Computed values

When NaIrS2 [R-3m, rhombohedral] is calculated with r2SCAN, the ΔEf is -0.85 eV atom⁻¹.